Compound  Symmetry  Case  Theory  Remark  Energy of substitution [eV]
Ta2Pd9Te  P4/mmm  V substituting for Ta, 1 in 4  HSE06  -  0.00
Cd2O4Sn  Pbam  Se atom occupying a Cd lattice site, 1 in 8  PBEsol  -  3.26
Ge2Si5Sn7  Imm2  Bi atom occupying a Sn lattice site (site 6 of 7), 1 in 14  PBEsol  doubtful: it relaxed to a cell whose proportions differ from the given one's by over 8%  0.77
scheelite LuO4V  -  Sr atom occupying a Lu lattice site, 1 in 4  r2SCAN  -  4.32
Mo3Se7TaTe  P3m1  P atom occupying a Te lattice site, 1 in 4  r2SCAN+D3(BJ)  doubtful: the cells may differ in a second way, such as a distortion that only some of them made, so their differences needn't come from the stated change  0.49
KTe2Tl  I4/mcm  As atom occupying a Te lattice site, 1 in 16  r2SCAN+D4  -  1.58
Hf3Si2  P4/mbm  Ga substituting for Hf (4-fold site), 1 in 18  HSE06  doubtful: it includes the strain energy of another functional's geometry  1.39
Au6CaSi2  P4/mmm  Cu atom occupying an Au lattice site (14-fold site), 1 in 24  HSE06  doubtful  0.01
Cd3Hg3Se2Te4  P1  Bi atom occupying a Te lattice site (4-fold site), 1 in 8  r2SCAN  -  1.31
chalcopyrite CuAlS2  I-42d  Pd substituting for Al, 1 in 8  r2SCAN  -  3.45
fluorite-type PtSn2  Fm-3m  Al substituting for Sn, 1 in 16  LDA  -  -0.59
pyrite-type PtP2  Pa-3  Ni substituting for Pt, 1 in 8  MACE-MPA-0 (machine-learned potential)  -  1.42
AlAs2Ga7P6  Cmm2  Sn atom occupying an As lattice site, 1 in 4  HSE06  doubtful: it includes the strain energy of another functional's geometry  1.58
Bi2KMg2Na  P4mm  Te atom occupying a Bi lattice site (site 1 of 2), 1 in 8  MACE-MPA-0 (machine-learned potential)  -  -1.07
Al3GaSb4  Cc  Mg atom occupying an Al lattice site (site 1 of 3), 1 in 12  r2SCAN+SOC  doubtful: it includes the strain energy of another functional's geometry  0.34
GeN2OSi  Pc  Se atom occupying an O lattice site (next to 1 Ge and 1 Si), 1 in 8  SevenNet-0+D3(BJ) (machine-learned potential)  -  4.64
trirutile-type Bi2MgO6  -  Mo atom occupying a Mg lattice site, 1 in 4  r2SCAN  -  -0.25
α-O2Pb  Pbcn  S atom occupying an O lattice site, 1 in 16  PBEsol  -  2.31
wurtzite CdSe  P6_3mc  C atom occupying a Se lattice site, 1 in 18  r2SCAN  -  6.46
Sn3Si13  Cm  Co substituting for Si (site 5 of 13), 1 in 26  r2SCAN  doubtful  1.61
NbSe6Zr2  -  I atom occupying a Se lattice site (next to 1 Nb and 2 Zr) in a sheet, 1 in 18  PBEsol  -  0.19
ScIrGa  Pnma  Zn substituting for Ga, 1 in 8  vdW-DF3-opt1  doubtful: it includes the strain energy of another functional's geometry  0.63
Y6NiIn2  P-62m  Ta substituting for Y (14-fold site), 1 in 18  HSE06  -  1.25
breyite (CaO3Si)  P-1  Pb atom occupying a Si lattice site (site 2 of 3), 1 in 6  r2SCAN  doubtful: two programs disagree under PBEsol  7.95
AlAsGa2N2  Imm2  In atom occupying an Al lattice site, 1 in 5  r2SCAN  -  1.67
In6GaAs7  Cm  Te substituting for As (site 3 of 7), 1 in 21  r2SCAN+SOC  doubtful  0.38
AsPd8V2  P-1  Au atom occupying a Pd lattice site (next to 1 As), 1 in 24  r2SCAN  -  0.52
Hf2FeIr  Fm-3m  Co substituting for Fe, 1 in 8  r2SCAN  -  -0.49
AlCa2GaIr2  C2/c  Ag atom occupying an Ir lattice site, 1 in 8  HSE06  doubtful  1.08
CGe3Te4Y8  R-3m  As atom occupying a Ge lattice site, 1 in 6  r2SCAN+rVV10  -  -1.88
Ag3Au2  I4/mmm  In atom occupying an Ag lattice site (next to 8 Ag and 4 Au), 1 in 15  MACE-MPA-0 (machine-learned potential)  -  -0.32
SnTi3  Pm-3m  K atom occupying a Ti lattice site, 1 in 24  BEEF-vdW  doubtful: it includes the strain energy of another functional's geometry  3.63